DFT results

Task: estimate the HSE06 result for a complex of one nitrogen vacancy and 2 hydrogen atoms near the interface of Al2O3 on GaN(0001) (1.5 Å deep in GaN, interface 1, Ga-face (0001) GaN/Al2O3) (remark: one site in one model; the defect moves or rebonds away from this site; includes a wider rearrangement of the stack; the passivant doesn't stay bonded at the defect; its depth differs with its charge; not checked against measurements).
Answer: binding energy (positive if bound) relative to 2 free H atoms (charge +3 before and after) 3.80 eV, binding energy (positive if bound) relative to 2 free H atoms (Fermi level at the VBM of GaN) 6.61 eV and binding energy (positive if bound) relative to 2 free H atoms (Fermi level at mid-gap of GaN) 3.80 eV